Relaxed structures from a DFT study of Co on In's site in In3AlAs4 (P-43m)

They can include metastable forms and reference structures, such as a clean host or a free molecule. Learned potentials proposed many of the starting structures, and made any amorphous part.

A periodic cell (Al12As48CoIn35, charge -1, atomic moments summing to 2.6 μB), relaxed in r2SCAN+rVV10 with forces of up to 0.12 eV/Å left:
96
Lattice="5.9727 11.9455 5.9727 5.9727 5.9727 -11.9455 -5.9727 11.9455 -5.9727" pbc="T T T"
Al 0.018 17.954 -17.87
As 1.289 19.47 -16.375
In 2.93 17.977 -14.968
In 2.988 11.95 -14.922
In 0 14.946 -14.931
As 1.439 16.499 -13.376
As 4.525 19.344 -13.37
As 4.524 25.293 -13.376
In -2.979 14.937 -11.953
In 2.985 14.922 -11.952
Al -0.019 17.95 -11.99
In 2.927 20.939 -12.007
In 3.049 8.997 -11.887
Al 0.007 11.937 -11.941
Al 5.957 11.893 -11.899
Al 5.962 17.917 -11.949
Al 5.966 23.881 -11.943
As 1.442 13.355 -10.508
As -1.421 16.503 -10.53
As 4.539 16.488 -10.513
As 1.427 19.347 -10.538
As 4.522 22.45 -10.534
As 7.393 25.32 -10.517
As 4.693 10.389 -10.382
Co 5.975 8.943 -8.956
In 0.021 8.963 -8.955
In 3.051 11.893 -8.995
In -0.002 14.925 -8.96
In 5.972 14.919 -8.959
In 2.98 17.929 -8.965
In 8.961 17.933 -8.95
In 5.971 20.912 -8.957
In 2.986 23.892 -8.968
In 3.046 6.036 -8.929
In 8.894 11.891 -8.924
In -2.992 11.954 -8.946
As 4.684 7.521 -7.516
As 7.255 10.392 -7.535
As 1.452 10.525 -7.404
As -1.443 13.385 -7.378
As 4.548 13.362 -7.395
As 1.427 16.496 -7.402
As 7.402 16.49 -7.407
As 4.549 19.344 -7.395
As 10.518 19.347 -7.383
As 1.425 22.459 -7.411
As 7.419 22.452 -7.387
As 4.553 25.315 -7.404
In 3.043 8.927 -6.032
In -2.988 8.965 -5.967
Al 0.001 11.936 -5.976
Al 5.993 11.893 -6.016
In 2.989 14.923 -5.982
In 8.961 14.926 -5.972
Al -0.01 17.91 -5.961
Al 5.985 17.919 -5.965
In 2.987 20.905 -5.971
In -3.044 14.898 -5.92
As 1.442 7.414 -4.572
As 4.536 10.521 -4.554
As 7.391 13.356 -4.57
As -1.446 10.535 -4.532
As 1.42 13.379 -4.547
As -1.457 16.492 -4.542
As 4.54 16.493 -4.546
As 10.505 16.498 -4.546
As 1.42 19.355 -4.54
As 7.42 19.354 -4.549
As 4.54 22.465 -4.532
In 0.002 2.988 -2.968
In 2.986 5.976 -2.994
In -0.002 8.953 -2.992
In 5.969 8.953 -3.004
In 2.989 11.947 -2.993
In -0.024 14.927 -2.989
In 5.99 14.932 -2.996
In 2.988 17.924 -2.983
In -0.017 20.903 -2.965
As 1.44 4.554 -1.425
As -1.409 7.382 -1.41
As 4.55 7.401 -1.428
As 1.429 10.521 -1.432
As 4.556 13.377 -1.429
As 1.424 16.487 -1.438
As 7.425 16.509 -1.449
As 4.551 19.354 -1.425
As 1.417 22.477 -1.412
In 2.982 8.951 0.002
Al 5.977 11.939 0.002
In 2.99 14.932 -0.003
Al 5.982 17.911 -0.004
As 1.428 7.394 1.422
As 4.537 10.521 1.432
As 1.423 13.377 1.422
As 7.398 13.385 1.425
As 4.547 16.491 1.433

A periodic cell (Al12As48CoIn35, charge +1, atomic moments summing to 1.3 μB), relaxed in r2SCAN+rVV10:
96
Lattice="5.9727 11.9455 5.9727 5.9727 5.9727 -11.9455 -5.9727 11.9455 -5.9727" pbc="T T T"
As 1.275 19.48 -16.351
In 0.006 14.94 -14.934
In 2.931 17.983 -14.95
As 1.445 16.491 -13.378
As 4.53 19.348 -13.371
As 4.504 25.285 -13.384
Al 0.022 17.949 -11.971
In 2.936 20.93 -11.989
Al 5.961 23.884 -11.954
Al 5.965 6.018 -11.913
In 3.037 9.005 -11.912
Al 0.011 11.948 -11.944
Al 5.953 11.915 -11.916
In 2.991 14.928 -11.948
Al 5.963 17.921 -11.945
As 1.443 13.363 -10.501
As 7.386 13.378 -10.521
As -1.427 16.52 -10.534
As 4.536 16.496 -10.509
As 1.436 19.356 -10.511
As 4.522 22.462 -10.532
As 4.705 10.388 -10.375
In 3.054 6.054 -8.967
In 0.007 8.972 -8.96
Co 5.965 8.957 -8.963
In 3.037 11.912 -8.984
In 8.881 11.897 -8.96
In -0.009 14.944 -8.955
In 5.966 14.936 -8.957
In 8.95 17.943 -8.963
In 0.004 20.907 -8.952
In 5.973 20.913 -8.961
In 2.988 23.906 -8.964
In 2.988 17.931 -8.95
As 4.731 7.536 -7.515
As 7.239 10.365 -7.533
As 1.442 10.532 -7.412
As -1.467 13.387 -7.378
As 4.542 13.374 -7.4
As 1.426 16.497 -7.395
As 7.406 16.502 -7.406
As 4.551 19.356 -7.392
As 1.436 22.472 -7.404
As 7.423 22.473 -7.398
As 4.556 25.325 -7.401
In 2.998 3.001 -5.983
Al 0.016 5.98 -5.989
In -2.988 8.974 -5.982
In 3.038 8.97 -6.026
Al 5.957 11.902 -6.008
Al -0.008 11.953 -5.973
In 2.981 14.937 -5.967
In 8.95 14.932 -5.981
Al -0.01 17.922 -5.962
Al 5.984 17.929 -5.97
In 2.987 20.914 -5.968
In -3.047 14.941 -5.931
As 1.456 7.418 -4.58
As 7.395 13.351 -4.579
As 7.422 19.372 -4.551
As -1.457 10.544 -4.538
As 4.54 10.516 -4.534
As 1.42 13.38 -4.545
As -1.449 16.491 -4.536
As 4.548 16.501 -4.546
As 10.517 16.494 -4.547
As 1.419 19.36 -4.538
As 4.543 22.475 -4.54
In -2.988 5.994 -3
In 2.988 5.988 -2.989
In 0.003 8.977 -3
In 2.988 11.967 -2.983
In -0.015 14.935 -2.98
In 5.995 14.947 -3.003
In 2.984 17.933 -2.985
In -0.029 20.909 -2.973
In 2.975 23.904 -2.993
As 7.45 16.53 -1.459
As 1.418 4.555 -1.433
As -1.414 7.393 -1.426
As 4.542 7.404 -1.42
As 1.429 10.528 -1.431
As 4.564 13.388 -1.433
As 1.427 16.494 -1.439
As 4.551 19.356 -1.435
As 1.413 22.488 -1.416
In 2.983 8.964 0
Al 5.979 11.947 -0.002
In 2.994 14.945 -0.009
As 4.535 10.531 1.432
As 1.424 13.389 1.415
As 7.401 13.39 1.412
As 4.549 16.511 1.418
As 1.418 19.357 1.409
In 5.972 14.942 2.974
As 4.545 13.395 4.546

A periodic cell (Al6As24CoIn17, charge +2), relaxed in HSE06:
48
Lattice="-5.9727 -5.9727 5.9727 -5.9727 5.9727 5.9727 -5.9727 0 -11.9455" pbc="T T T"
In -8.904 0.055 -9.009
As -7.221 1.631 -7.584
In -8.994 -2.944 -5.958
Al -5.905 0.061 -6.019
In -8.92 3.03 -5.988
Al -11.875 -0.033 -5.942
As -7.385 -1.389 -4.603
As -10.479 1.441 -4.554
As -4.553 1.468 -4.522
As -13.163 -1.626 -4.358
As -10.711 -4.327 -4.348
Co -11.954 -2.975 -2.978
In -8.976 -0.047 -3.027
In -2.985 -0.002 -2.989
In -11.941 2.994 -2.987
In -14.905 -0.049 -2.943
In -5.999 2.989 -2.942
As -10.728 -1.625 -1.614
As -4.543 -1.44 -1.451
As -16.505 -1.383 -1.363
As -13.405 1.447 -1.416
As -7.447 1.383 -1.434
As -10.507 4.533 -1.424
In -8.971 -3.031 -0.041
Al -12.013 -0.032 -0.032
Al -5.978 -0.015 -0.012
In -8.944 2.971 0.018
As -7.429 -1.448 1.391
As -10.509 1.367 1.382
As -4.575 1.438 1.449
As -13.408 -1.392 1.472
As -7.395 4.53 1.452
In -5.937 -2.99 2.937
In -11.923 2.983 2.922
In -8.954 -0.026 2.985
In -14.984 0.062 3.037
In -5.984 2.987 3.048
As -7.389 -4.505 4.52
As -4.509 -1.397 4.505
As -13.336 1.439 4.523
As -10.485 -1.444 4.579
As -7.396 1.368 4.587
In -8.967 2.968 5.948
Al -6.04 -5.909 6.023
In -8.942 -3.031 6.009
Al -11.937 -0.015 5.986
As -10.46 1.379 7.404
As -7.407 4.529 7.398

A periodic cell (Al6As24CoIn17, charge +2), relaxed in HSE06:
48
Lattice="-5.9727 -5.9727 5.9727 -5.9727 5.9727 5.9727 -5.9727 0 -11.9455" pbc="T T T"
In -8.891 0.053 -9.001
As -7.27 1.532 -7.472
In -9.006 -2.981 -5.967
Al -11.888 -0.008 -5.97
Al -5.94 0.024 -5.976
In -8.907 2.998 -5.979
As -7.413 -1.423 -4.571
As -10.66 -4.435 -4.467
As -13.193 -1.544 -4.467
As -10.488 1.44 -4.546
As -4.558 1.461 -4.518
Co -11.946 -2.993 -2.98
In -14.896 -0.055 -2.972
In -8.99 -0.053 -2.995
In -2.986 -0.003 -2.99
In -11.94 2.991 -2.987
In -6.004 2.99 -2.952
As -10.696 -1.539 -1.501
As -16.481 -1.419 -1.395
As -4.543 -1.43 -1.44
As -13.393 1.443 -1.425
As -7.439 1.387 -1.429
As -10.52 4.536 -1.415
In -8.978 -3.003 -0.027
Al -11.995 -0.006 0
Al -5.967 -0.004 -0.005
Al -0.035 0.024 0.007
In -8.944 2.977 0.011
As -7.418 -1.434 1.403
As -10.513 1.404 1.406
As -4.549 1.442 1.438
As -7.394 4.542 1.441
As -13.414 -1.386 1.474
In -5.932 -2.987 2.947
In -8.954 -0.013 2.984
In -14.997 0.058 3.026
In -11.935 2.985 2.956
In -5.974 2.986 3.014
As -7.383 -4.511 4.517
As -4.502 -1.393 4.503
As -13.365 1.445 4.534
As -10.497 -1.428 4.567
As -7.392 1.4 4.567
In -8.94 -3.003 5.994
Al -11.948 -0.002 5.978
In -8.966 2.973 5.955
As -10.468 1.383 7.399
As -7.396 4.529 7.39

A periodic cell (Al6As24CoIn17, charge +1, net moment 1 μB), relaxed in HSE06:
48
Lattice="-5.9727 -5.9727 5.9727 -5.9727 5.9727 5.9727 -5.9727 0 -11.9455" pbc="T T T"
In -8.878 0.065 -8.995
As -10.459 -1.393 -7.439
As -7.278 1.567 -7.449
In -8.983 -2.996 -5.98
Al -11.896 -0.02 -5.972
Al -5.947 0.041 -5.97
In -8.933 2.988 -5.963
As -7.414 -1.422 -4.572
As -13.354 4.551 -4.561
As -10.658 -4.407 -4.492
As -13.233 -1.547 -4.492
As -10.507 1.433 -4.533
As -4.549 1.451 -4.51
Co -11.936 -2.993 -2.988
In -5.975 -2.984 -2.998
In -14.866 -0.072 -2.977
In -9.016 -0.077 -2.997
In -2.982 -0.004 -2.989
In -11.949 2.998 -2.981
In -6.011 2.987 -2.958
As -10.692 -1.543 -1.476
As -16.472 -1.426 -1.408
As -4.537 -1.439 -1.431
As -13.383 1.432 -1.427
As -7.453 1.378 -1.44
As -10.524 4.554 -1.422
In -8.991 -2.985 -0.01
Al -11.986 -0.013 0.013
Al -5.975 -0.01 -0.004
In -8.956 2.976 0
As -7.415 -1.435 1.419
As -10.522 1.414 1.42
As -4.536 1.436 1.422
As -7.399 4.531 1.436
As -13.423 -1.394 1.478
In -5.932 -2.979 2.953
In -8.958 -0.003 2.988
In -15.004 0.075 3.003
In -5.961 2.98 2.998
As -7.382 -4.529 4.508
As -13.38 1.446 4.547
As -10.503 -1.44 4.556
As -7.389 1.404 4.562
Al -5.971 -5.937 5.962
In -8.921 -3.004 5.972
Al -11.942 -0.005 5.979
In -8.956 2.973 5.974
As -10.465 1.383 7.415

A periodic cell (Al6As24CoIn17, net moment 2 μB), relaxed in HSE06:
48
Lattice="-5.9727 -5.9727 5.9727 -5.9727 5.9727 5.9727 -5.9727 0 -11.9455" pbc="T T T"
In -8.88 0.038 -8.944
As -7.255 1.515 -7.47
Al -11.921 0.008 -5.975
Al -5.984 0.007 -5.973
In -8.889 2.968 -6
In -9.024 -3.007 -5.945
As -7.437 -1.428 -4.552
As -10.489 1.45 -4.557
As -10.655 -4.457 -4.464
As -13.213 -1.485 -4.469
As -4.554 1.431 -4.527
Co -11.948 -2.987 -2.989
In -6 -2.989 -2.995
In -14.867 -0.043 -3
In -9.025 -0.045 -2.981
In -2.98 0.004 -2.986
In -11.942 2.987 -2.984
In -5.983 2.991 -2.965
As -10.677 -1.492 -1.498
As -16.449 -1.425 -1.419
As -4.546 -1.435 -1.441
As -7.43 1.402 -1.439
As -13.403 1.451 -1.418
As -10.514 4.541 -1.417
In -9.027 -2.987 -0.043
Al -17.895 0.01 0.007
Al -11.976 0.007 0.002
Al -5.971 -0.003 -0.001
In -8.954 2.975 0.004
As -7.429 -1.444 1.403
As -10.52 1.424 1.434
As -4.514 1.428 1.431
As -7.394 4.53 1.439
As -13.393 -1.41 1.458
In -5.954 -2.98 2.965
In -15.004 0.037 2.966
In -8.958 -0.009 2.986
In -5.936 2.986 2.995
As -7.382 -4.539 4.533
As -4.521 -1.407 4.518
As -13.399 1.427 4.54
As -7.393 1.427 4.534
As -10.49 -1.441 4.571
In -8.886 -2.981 6.015
Al -11.946 -0.001 5.977
In -8.961 2.977 5.965
As -10.487 1.407 7.409
As -7.396 4.54 7.391

A periodic cell (Al6As24CoIn17, charge -1, net moment 3 μB), relaxed in HSE06:
48
Lattice="-5.9727 -5.9727 5.9727 -5.9727 5.9727 5.9727 -5.9727 0 -11.9455" pbc="T T T"
As -7.4 -1.425 -10.516
In -8.908 0.034 -8.922
As -7.293 1.518 -7.492
As -10.499 -1.419 -7.404
Al -6.002 0.028 -5.998
In -8.91 2.949 -6.008
Al -11.914 -5.945 -5.944
In -9.004 -3.024 -5.94
Al -11.954 -0.027 -5.94
As -7.422 -1.424 -4.555
As -10.621 -4.453 -4.452
As -13.264 -1.516 -4.458
As -10.499 1.436 -4.549
As -4.544 1.435 -4.545
Co -11.944 -2.981 -2.985
In -5.989 -2.984 -3.001
In -14.877 -0.047 -3.011
In -9.009 -0.047 -2.963
In -2.984 0.008 -2.987
In -11.942 2.984 -2.986
In -5.981 2.991 -2.987
As -10.624 -1.514 -1.513
As -16.465 -1.422 -1.415
As -4.545 -1.433 -1.434
As -13.386 1.436 -1.424
As -7.415 1.414 -1.441
As -10.514 4.55 -1.428
In -9.006 -2.956 -0.045
Al -11.933 -0.027 -0.031
Al -5.97 0.01 0.009
In -8.958 2.983 -0.006
As -13.388 -1.42 1.431
As -7.411 -1.441 1.419
As -10.518 1.423 1.424
As -4.519 1.433 1.438
As -7.396 4.537 1.435
In -14.978 0.034 2.947
In -5.958 -2.983 2.987
In -8.957 -0.003 2.986
In -5.95 2.99 3.002
As -7.397 -4.538 4.545
As -13.395 1.432 4.535
As -7.394 1.422 4.549
As -10.504 -1.439 4.556
In -8.908 -2.956 6.016
Al -11.946 0.01 5.967
In -8.955 2.983 5.975
As -10.497 1.415 7.414

A periodic cell (Al6As24CoIn17, charge +4), relaxed in HSE06 with forces of up to 0.15 eV/Å left:
48
Lattice="-5.9727 -5.9727 5.9727 -5.9727 5.9727 5.9727 -5.9727 0 -11.9455" pbc="T T T"
As -6.774 1.332 -8.035
In -8.649 -2.672 -6.231
Al -5.736 0.047 -6.026
Al -11.945 -0.014 -5.942
In -9.294 3.316 -5.691
As -7.264 -1.295 -4.578
As -10.515 1.382 -4.521
As -13.254 -1.566 -4.412
As -11.12 -4.628 -3.93
Co -11.948 -2.712 -2.984
In -8.93 -0.028 -3.009
In -2.987 0.005 -2.989
In -11.951 2.962 -2.979
In -5.995 2.933 -2.938
As -10.639 -1.566 -1.558
As -10.444 4.472 -1.463
As -4.537 -1.422 -1.449
As -13.389 1.382 -1.436
As -7.425 1.371 -1.409
In -8.892 -2.992 -0.008
Al -11.95 -0.018 -0.028
Al -5.953 -0.016 0.009
In -8.905 2.948 0.043
Al -0.233 0.053 0.053
As -10.47 -4.464 1.434
As -7.384 -1.429 1.431
As -10.489 1.372 1.391
As -13.342 -1.416 1.45
As -4.595 1.479 1.461
As -7.407 4.548 1.452
In -5.949 -3.039 2.945
In -3.034 0.023 2.911
In -11.874 2.986 2.92
In -8.962 -0.043 2.985
In -14.878 0.026 3.06
In -6.046 2.983 3.051
As -7.453 -4.466 4.539
As -10.539 -1.425 4.545
As -4.575 -1.412 4.53
As -13.32 1.479 4.514
As -7.428 1.371 4.58
In -9.012 2.948 5.926
In -9.029 -2.989 5.979
Al -11.966 -0.014 5.972
As -10.491 1.374 7.385
As -7.47 4.47 7.433
In -8.988 -0.031 8.983
As -10.663 -1.292 10.549

A periodic cell (Al6As24CoIn17, charge +4), relaxed in HSE06 with forces of up to 0.15 eV/Å left:
48
Lattice="-5.9727 -5.9727 5.9727 -5.9727 5.9727 5.9727 -5.9727 0 -11.9455" pbc="T T T"
As -6.764 1.157 -8.019
In -8.657 -2.642 -6.239
Al -5.728 -0.016 -6.005
In -9.274 3.337 -5.699
As -10.494 1.39 -4.551
As -13.274 -1.461 -4.493
As -7.287 -1.292 -4.544
As -11.14 -4.815 -3.927
Co -11.95 -2.723 -2.985
In -8.953 -0.018 -2.966
In -2.985 0.024 -2.987
In -11.946 2.925 -2.984
In -5.978 2.937 -2.951
As -10.623 -1.466 -1.474
As -4.531 -1.402 -1.441
As -13.404 1.394 -1.415
As -7.4 1.378 -1.415
As -10.433 4.411 -1.443
In -8.929 -2.94 -0.016
Al -11.931 0.027 0.003
Al -5.942 -0.003 0.017
Al -0.243 -0.016 0.036
In -8.874 2.915 0.066
As -10.47 -4.473 1.42
As -7.379 -1.416 1.432
As -10.499 1.408 1.432
As -4.567 1.499 1.434
As -7.412 4.571 1.442
As -13.325 -1.401 1.455
In -3.056 -0.008 2.885
In -5.964 -3.033 2.957
In -8.961 -0.038 2.984
In -11.891 2.998 2.954
In -6.026 2.999 3.016
In -14.86 -0.01 3.088
As -10.544 -1.412 4.544
As -4.594 -1.395 4.527
As -7.417 1.408 4.535
As -13.351 1.498 4.538
As -7.448 -4.475 4.556
In -9.04 2.914 5.903
In -8.989 -2.939 5.987
Al -11.976 0 5.963
Al -5.997 0.029 5.975
As -10.518 1.384 7.39
As -7.487 4.409 7.418
In -8.967 -0.016 8.938
As -10.635 -1.289 10.517

A periodic cell (Al6As24CoIn17, charge -2, net moment 2 μB), relaxed in HSE06 with forces of up to 0.14 eV/Å left:
48
Lattice="-5.9727 -5.9727 5.9727 -5.9727 5.9727 5.9727 -5.9727 0 -11.9455" pbc="T T T"
In -8.877 0.056 -8.892
As -7.229 1.576 -7.555
As -10.503 -1.405 -7.405
Al -6.048 0.048 -6.014
In -8.878 2.91 -6.033
In -9.027 -3.039 -5.944
Al -11.982 -0.053 -5.908
As -7.454 -1.416 -4.553
As -10.502 1.435 -4.557
As -10.64 -4.483 -4.485
As -4.553 1.429 -4.55
As -13.198 -1.576 -4.388
Co -11.81 -3.007 -3.002
In -6.014 -2.966 -2.995
In -14.846 -0.074 -3.039
In -2.989 0.015 -2.989
In -11.942 2.979 -2.992
In -9.045 -0.051 -2.933
As -10.676 -1.508 -1.507
As -16.445 -1.446 -1.434
As -4.552 -1.426 -1.431
As -13.39 1.438 -1.426
As -7.42 1.421 -1.436
As -10.53 4.558 -1.422
In -9.038 -2.925 -0.051
Al -17.871 -0.002 -0.002
Al -11.929 -0.011 -0.019
Al -5.972 0.019 0.017
In -8.969 2.993 -0.005
As -13.388 -1.425 1.43
As -7.416 -1.436 1.425
As -1.43 -1.425 1.425
As -10.524 1.445 1.444
As -4.502 1.427 1.432
As -7.397 4.537 1.437
In -14.998 0.028 2.924
In -11.954 -2.979 2.986
In -5.957 -2.979 2.994
In -8.966 0.003 2.996
In -5.938 2.974 2.995
As -7.4 -4.541 4.546
As -13.424 1.44 4.534
As -10.506 -1.44 4.568
As -7.396 1.42 4.555
In -8.872 -2.926 6.048
Al -11.958 0.023 5.961
In -8.961 2.983 5.978
As -10.501 1.413 7.416

A periodic cell (Al6As24CoIn17, charge -4), relaxed in HSE06:
48
Lattice="-5.9727 -5.9727 5.9727 -5.9727 5.9727 5.9727 -5.9727 0 -11.9455" pbc="T T T"
In -8.872 0.06 -8.83
As -7.125 1.611 -7.639
As -10.508 -1.435 -7.371
In -8.846 2.844 -6.097
Al -6.072 0.028 -6.039
In -9.089 -3.122 -5.871
Al -11.993 -0.074 -5.894
As -7.479 -1.437 -4.565
As -10.496 1.414 -4.569
As -4.558 1.413 -4.583
As -10.806 -4.366 -4.332
As -13.126 -1.639 -4.348
In -14.822 -0.104 -3.078
Co -11.952 -2.98 -3.003
In -6.037 -2.983 -3.014
In -3 0.015 -2.996
In -11.955 2.943 -2.996
In -9.091 -0.11 -2.911
As -10.792 -1.645 -1.647
As -7.414 1.414 -1.462
As -10.528 4.555 -1.453
As -16.429 -1.439 -1.425
As -4.569 -1.432 -1.435
As -13.41 1.415 -1.42
In -9.08 -2.9 -0.119
Al -11.915 -0.075 -0.094
Al -17.841 0.022 0.048
Al -5.98 0.033 0.025
In -8.971 2.986 -0.032
As -13.406 -1.441 1.376
As -7.431 -1.436 1.411
As -1.441 -1.419 1.439
As -10.537 1.43 1.411
As -4.491 1.422 1.443
As -7.401 4.539 1.42
In -15.038 0.057 2.84
In -11.96 -2.972 2.946
In -5.98 -2.973 3.008
In -8.97 0.021 2.981
In -5.93 2.99 2.996
As -13.448 1.421 4.512
As -7.408 -4.565 4.563
As -10.512 -1.437 4.55
As -7.398 1.43 4.55
Al -11.962 0.031 5.934
In -8.968 2.987 5.985
In -8.856 -2.904 6.068
As -10.526 1.415 7.416

A periodic cell (Al6As24CoIn17, charge -4), relaxed in HSE06:
48
Lattice="-5.9727 -5.9727 5.9727 -5.9727 5.9727 5.9727 -5.9727 0 -11.9455" pbc="T T T"
In -8.913 0.057 -8.908
As -7.233 1.558 -7.584
As -10.497 -1.424 -7.391
In -8.89 2.884 -6.073
Al -6.055 0.052 -6.022
In -9.056 -3.087 -5.923
Al -11.97 -0.076 -5.918
As -7.486 -1.412 -4.572
As -10.504 1.418 -4.569
As -4.56 1.407 -4.573
As -10.705 -4.499 -4.481
As -13.169 -1.608 -4.403
In -14.834 -0.096 -3.066
Co -11.784 -3.002 -2.974
In -6.036 -2.938 -3.015
In -3.012 -0.036 -3.002
In -11.949 2.962 -3.004
In -9.064 -0.071 -2.923
As -10.701 -1.507 -1.481
As -7.421 1.416 -1.462
As -16.458 -1.439 -1.444
As -4.578 -1.443 -1.416
As -13.399 1.427 -1.425
As -10.546 4.561 -1.429
In -9.041 -2.93 -0.067
Al -11.949 -0.007 0.001
Al -6.005 0.006 0.004
In -8.979 2.988 -0.029
As -13.42 -1.437 1.401
As -7.434 -1.434 1.411
As -1.456 -1.43 1.419
As -4.535 1.428 1.413
As -10.541 1.454 1.449
As -7.399 4.52 1.416
In -15.017 0.037 2.905
In -11.95 -2.962 2.963
In -5.96 -2.974 2.98
In -8.971 0.001 2.986
In -5.951 2.975 3.002
As -7.429 -4.556 4.528
As -13.427 1.435 4.516
As -10.508 -1.432 4.569
As -7.393 1.399 4.553
Al -11.959 0.006 5.947
In -8.88 -2.919 6.043
In -8.972 2.962 5.972
As -10.511 1.384 7.41
Al -11.94 -0.007 11.919

A periodic cell (Al6As24CoIn17, charge -3, net moment 1 μB), relaxed in HSE06:
48
Lattice="-5.9727 -5.9727 5.9727 -5.9727 5.9727 5.9727 -5.9727 0 -11.9455" pbc="T T T"
As -7.404 -1.43 -10.506
In -8.883 0.051 -8.884
As -7.227 1.566 -7.553
As -10.502 -1.407 -7.386
As -10.481 4.519 -7.406
Al -6.045 0.043 -6.017
In -8.881 2.899 -6.045
In -9.028 -3.065 -5.937
Al -11.989 -0.05 -5.916
As -7.456 -1.427 -4.556
As -10.509 1.43 -4.563
As -4.548 1.399 -4.558
As -10.674 -4.484 -4.492
As -13.189 -1.567 -4.387
Co -11.784 -2.989 -2.979
In -6.019 -2.961 -2.986
In -2.974 -0.005 -2.99
In -11.925 2.975 -2.975
In -9.033 -0.034 -2.934
As -10.654 -1.488 -1.484
As -4.556 -1.415 -1.428
As -13.396 1.42 -1.434
As -7.4 1.438 -1.442
As -10.516 4.579 -1.429
In -9.039 -2.946 -0.05
Al -17.892 -0.015 -0.011
Al -11.935 0 -0.009
Al -5.972 0.024 0.023
In -8.975 2.99 -0.013
As -13.402 -1.422 1.422
As -7.415 -1.442 1.417
As -4.5 1.422 1.437
As -7.389 4.52 1.433
As -10.531 1.451 1.455
In -14.992 0.068 2.911
In -11.932 -2.973 2.954
In -5.946 -2.96 2.995
In -8.969 -0.013 2.989
In -5.942 2.974 2.998
As -7.408 -4.525 4.549
As -13.413 1.437 4.543
As -7.407 1.414 4.543
As -10.518 -1.439 4.57
Al -11.954 0.006 5.969
In -8.956 3.002 5.97
In -8.887 -2.902 6.063
As -10.509 1.42 7.406
In -8.893 -0.085 8.894

A periodic cell (Al6As24CoIn17, charge +3, net moment 1 μB), relaxed in HSE06:
48
Lattice="-5.9727 -5.9727 5.9727 -5.9727 5.9727 5.9727 -5.9727 0 -11.9455" pbc="T T T"
In -8.892 0.046 -9.002
As -7.267 1.544 -7.48
As -10.467 -1.387 -7.432
In -8.999 -3.01 -5.97
Al -11.886 -0.014 -5.959
Al -5.938 0.017 -5.988
In -8.906 2.966 -5.985
As -7.407 -1.424 -4.576
As -10.654 -4.422 -4.466
As -13.19 -1.547 -4.457
As -10.495 1.441 -4.538
As -4.552 1.46 -4.538
Co -11.943 -2.998 -2.984
In -14.893 -0.054 -2.974
In -8.982 -0.056 -3.002
In -2.983 0.002 -2.99
In -11.936 3.001 -2.992
In -5.999 2.979 -2.966
As -10.693 -1.542 -1.517
As -16.475 -1.417 -1.398
As -4.535 -1.434 -1.445
As -13.377 1.446 -1.44
As -7.431 1.384 -1.434
As -10.511 4.539 -1.417
In -8.972 -2.995 -0.034
Al -11.991 -0.013 -0.018
Al -5.96 -0.005 -0.009
Al -0.028 0.02 0.012
In -8.94 2.972 0.002
As -7.404 -1.436 1.401
As -10.501 1.391 1.397
As -4.54 1.44 1.433
As -7.395 4.541 1.443
As -13.416 -1.38 1.457
In -5.929 -2.998 2.955
In -8.951 -0.031 2.98
In -14.989 0.053 3.022
In -11.924 2.962 2.95
In -5.975 2.965 3.015
As -7.383 -4.512 4.529
As -13.365 1.442 4.535
As -10.506 -1.429 4.563
As -7.398 1.388 4.565
In -8.939 -2.995 5.993
Al -11.948 -0.002 5.98
In -8.959 2.967 5.959
As -10.467 1.382 7.398
As -7.398 4.536 7.384

A periodic cell (Al6As24CoIn17, net moment 4 μB), relaxed in HSE06:
48
Lattice="-5.9727 -5.9727 5.9727 -5.9727 5.9727 5.9727 -5.9727 0 -11.9455" pbc="T T T"
In -8.912 0.036 -8.95
As -7.282 1.528 -7.492
As -10.497 -1.414 -7.412
Al -11.934 -0.015 -5.953
Al -5.972 0.029 -5.995
In -8.918 2.978 -5.997
Al -11.941 -5.943 -5.946
In -8.995 -2.996 -5.95
As -7.409 -1.42 -4.564
As -10.494 1.437 -4.551
As -13.25 -1.516 -4.46
As -4.543 1.44 -4.539
As -10.635 -4.44 -4.449
Co -11.947 -2.979 -2.985
In -14.887 -0.045 -2.986
In -8.999 -0.046 -2.988
In -2.983 0.004 -2.987
In -11.942 2.988 -2.986
In -5.983 2.989 -2.977
As -10.638 -1.515 -1.511
As -16.477 -1.416 -1.407
As -4.542 -1.435 -1.437
As -13.391 1.438 -1.421
As -7.423 1.405 -1.442
As -10.51 4.546 -1.428
In -8.994 -2.982 -0.039
Al -11.954 -0.014 -0.018
Al -5.974 -0.002 0
In -8.953 2.978 -0.002
As -13.39 -1.414 1.442
As -7.415 -1.443 1.413
As -1.431 -1.429 1.429
As -10.513 1.416 1.42
As -4.536 1.433 1.438
As -7.398 4.533 1.438
In -5.955 -2.985 2.976
In -14.976 0.038 2.974
In -8.957 -0.011 2.986
In -11.949 2.986 2.965
In -5.961 2.987 3.009
As -7.396 -4.533 4.54
As -13.379 1.433 4.534
As -10.5 -1.44 4.561
As -7.399 1.414 4.552
In -8.921 -2.982 6.009
Al -11.943 -0.001 5.975
In -8.961 2.978 5.971
As -10.489 1.405 7.413

A periodic cell (Al6As24CoIn17, charge +2, net moment 2 μB), relaxed in HSE06:
48
Lattice="-5.9727 -5.9727 5.9727 -5.9727 5.9727 5.9727 -5.9727 0 -11.9455" pbc="T T T"
In -8.88 0.071 -8.994
As -7.265 1.588 -7.452
As -10.45 -1.381 -7.433
In -8.981 -3.024 -5.98
Al -11.895 -0.024 -5.963
Al -5.948 0.04 -5.976
In -8.935 2.962 -5.963
As -7.413 -1.418 -4.577
As -13.358 4.556 -4.556
As -10.666 -4.389 -4.492
As -13.225 -1.548 -4.485
As -10.514 1.435 -4.525
As -4.546 1.454 -4.519
Co -11.937 -2.989 -2.988
In -14.862 -0.082 -2.975
In -9.018 -0.082 -2.999
In -2.981 -0.005 -2.989
In -11.946 3.003 -2.982
In -6.01 2.978 -2.964
As -10.691 -1.546 -1.484
As -16.477 -1.422 -1.402
As -4.536 -1.437 -1.435
As -13.373 1.434 -1.439
As -7.451 1.375 -1.441
As -10.524 4.562 -1.422
In -8.993 -2.972 -0.012
Al -11.986 -0.021 0
Al -5.969 -0.007 -0.004
In -8.958 2.973 -0.011
As -7.405 -1.43 1.422
As -10.515 1.405 1.409
As -4.534 1.446 1.42
As -7.402 4.531 1.435
As -13.43 -1.383 1.469
In -5.931 -2.992 2.961
In -8.96 -0.012 2.99
In -15.005 0.078 3.004
In -11.941 2.97 2.97
In -5.968 2.965 3.003
As -7.385 -4.525 4.518
As -10.515 -1.435 4.558
As -7.396 1.399 4.569
As -13.385 1.452 4.55
Al -5.975 -5.939 5.973
In -8.919 -2.988 5.976
Al -11.948 0 5.981
In -8.957 2.971 5.981
As -10.462 1.379 7.418
